| compound | method | remark | energy of the substitutional O above the most stable state of O there [eV] | energy of the interstitial O above the most stable state of O there [eV] |
|---|---|---|---|---|
| O diffusion along the Σ19 (116)[1-10] symmetric tilt grain boundary in bcc Mo | RPBE | the same calculation in r2SCAN missed its lab check | 0.95 | 0.00 |
| boundary diffusion of O in fcc Cu along the Σ11 (332)[1-10] symmetric tilt boundary | r2SCAN meta-GGA | this method missed its lab check | 0.37 | 0.00 |